At the DD-PBE0 on HSE06 geometries level, Mn on Ga's site next to a vacancy of N in wurtzite GaN in P63mc (charge +1, spin 2, about Cs symmetry, nucleus: Ga with 3 N at 1.93 to 1.95 Å, 3.26 Å from the atom with the most spin, mean of 2 alike) shows a nuclear quadrupole coupling constant (NQCC) of gallium-69 of 41.7 MHz and a Voronoi spin population of the atom of 0.024 electrons.
According to HSE06, a silicon–calcium defect pair (Si$_{\mathrm{Ga}}$–Ca$_{\mathrm{Ga}}$) in β-Ga$_{2}$O$_{3}$ in C2/m (charge +1, spin 1/2, on the Ga site with 4 O at a mean 1.84 Å and the Ga site with 6 O at a mean 2.00 Å, about C1 symmetry, nucleus: Ga with 4 O at 1.81 to 1.91 Å, 1.91 Å from the atom with the most spin) has a nuclear quadrupole coupling constant (NQCC) of gallium-69 of 38.0 MHz, a η$_{EFG}$ of 0.17, a Voronoi spin population of the atom of -0.005 electrons, a s contribution to the site's PAW-sphere spin magnetisation of -0.004 electrons, a l = 1 component of the spin population in the atom's PAW sphere of -0.009 electrons and an integrated d spin density inside the atomic PAW sphere of 0.005 electrons.
According to DD-PBE0 on HSE06 geometries, F on O's site next to Ga on Al's site in α-Al2O3 in R-3c (charge 0, spin 1/2, about C1 symmetry, nucleus: Ga with 5 O at 1.93 to 2.25 Å, part of the defect and with the most spin) (remark: this charge is never the stable one) has a nuclear quadrupole coupling constant (NQCC) of gallium-69 of 17.5 MHz and a Voronoi spin population of the atom of 0.484 electrons.
According to DD-PBE0 on HSE06 geometries, a gallium–fluorine defect pair (Ga$_{\mathrm{Zr}}$–F$_{\mathrm{O}}$) in monoclinic ZrO$_{2}$ (charge -1, spin 1/2, on the O site with 3 Zr at a mean 2.09 Å, about C1 symmetry, nucleus: Ga with 3 O at 1.92 to 2.07 Å, part of the defect and with the most spin) (remark: this charge is never the stable one) has a nuclear quadrupole coupling constant (NQCC) of gallium-69 of -22.3 MHz and a Voronoi spin population of the atom of 0.482 electrons.